Simulation summary

## As₂O₅ [P2₁2₁2₁], fluorine-for-oxygen substitution, 4a site at x = 0.1, y = 0.32, z = 0.54, in equilibrium with the competing phases the host would decompose into
r2SCAN with HSE06 band edges results
remark: further charges may be stable
formation energy at the VBM for charge state +1: -2.06 eV
formation energy at the VBM for charge state -1: 4.97 eV

## Mg6ZrO8 [Fm-3m], Dy on Zr's site
r2SCAN with HSE06 band edges results
remark: further charges may be stable; The perfect crystal gains by a distortion that a defect or a carrier set off in another calculation, so it is probably unstable at 0 K, and these numbers are for the undistorted form
unpaired electron count excluding 4f shells at charge 0: 1
unpaired electron count excluding 4f shells at charge -1: 0.00

## Ag3Cu3P2S8 [P1], Ag vacancy, site 1a at 0 0 0
HSE06 hybrid DFT results
(0/−1) level relative to the valence band maximum: 0.13 eV
(0/−1) level's depth below the conduction band minimum: 2.20 eV

## SrCa₂LaTe₄ (101̄) [P2/m], outermost layer CaLaTe₂, subsurface SrCaTe₂ and, on the other side, outermost layer SrCaTe₂, subsurface CaLaTe₂
r2SCAN+rVV10 results
averaged surface energy E_surf: 0.50 J/m2
average tensile surface stress (τ11 + τ22)/2: 0.8 N/m

## half-Heusler YPdSb [F4̄3m], selenium-for-antimony substitution, at the allowed chemical potentials that minimize its formation energy
r2SCAN with HSE06 band edges results
ΔHf (EF = E_VBM + Eg/2): 1.44 eV

## InSiTe [R3̄m], neutral tellurium vacancy, Te-rich conditions
r2SCAN+rVV10 results
unrelaxed E_form: 2.46 eV
Δμ_tot: 0.0 μB

## monoclinic As₂Se₃ [P2₁/c], bromine-for-selenium substitution, site multiplicity 4, Wyckoff letter e, coordinates 0.13 0.62 0.6
r2SCAN+rVV10 with HSE06 band edges results
N_unpaired (q = +1): 0.00
N_unpaired (q = 0): 1
N_unpaired (q = -1): 0.00

## TlCdBr3 [Pnma], (102) surface, ending in Tl over Br
r2SCAN+rVV10 results
position of filled surface states above the valence band edge: 0.16 eV
offset of the empty surface band minimum below the bulk CBM: 0.29 eV
mean of the two principal surface stresses (tension positive): 0.2 N/m

## Zr₈Sn (100) [I4/mmm], outermost layer 3 Zr, subsurface 3 Zr
r2SCAN meta-GGA results
vacuum work function: 3.10 eV

## YAl₇N₈ [Cm], nitrogen self-interstitial
r2SCAN with HSE06 band edges results
full width at half maximum of the emission band at room temperature for hole capture at charge -1: 0.64 eV

## Cd₃BeSe₄ [P4̄3m], lithium-for-cadmium substitution
r2SCAN+rVV10 with HSE06 band edges results
remark: further charges may be stable
N_unpaired (q = 0): 1
N_unpaired (q = -1): 0.00

## cubic Sc₂O₃, scandium vacancy adjacent to a magnesium-for-scandium substitution
HSE06 hybrid DFT results
pairing energy (> 0 is attractive) for (Mg_{Sc}–V_{Sc})⁻¹ from Mg_{Sc}⁻¹ + V_{Sc}⁰: 0.32 eV

## ZnPdPt₂O₆ (021) [Cmmm], outermost layer 2 O, subsurface O, from the bulk band edges
r2SCAN meta-GGA results
CBM depth below vacuum: 5.09 eV

## Ba(OH)Br (100) [Pnma], outermost layer Br, subsurface O, from the bulk band edges
HSE06 hybrid DFT results
VBM depth below vacuum: 7.75 eV

## Ba₃SrO₄ [Cmmm], nitrogen-for-oxygen substitution, Wyckoff site 4h, x = 0.26, y = 0, z = 0.5
r2SCAN with HSE06 band edges results
ZPL (h⁺ capture at q = -1): 2.07 eV
dFC (hole capture, initial charge state -1): 0.83 eV
avg. phonon energy (h⁺ capture at q = -1): 35 meV
Huang–Rhys factor S (lower bound, hole capture, q = -1): 23.6
crossing-point barrier for nonradiative multiphonon hole capture by the center in charge state -1: 0.46 eV
emission maximum assuming radiative hole capture by a center of charge -1: 1.24 eV

## cubic Laves phase LuAl2 [Fd-3m], (100) surface, ending in half a plane of Lu over 2 Al
r2SCAN meta-GGA results
vacuum work function: 3.49 eV